Computed values

Li2NiFeO4 [P2/m] by r²SCAN+U → bulk modulus 129 GPa
Sn3Ge4Si [No. 31] by r²SCAN+rVV10 → bulk modulus 63 GPa